{"compound": "tetradymite-type Bi₂TeSe₂", "method": "HSE06+D3", "magnetic moment per atom [μB per atom]": 0.00}
{"compound": "LiScSi₂O₆ clinopyroxene", "space_group": "C2/c, No. 15", "method": "r²SCAN", "magnetic moment per atom [μB per atom]": 0.00}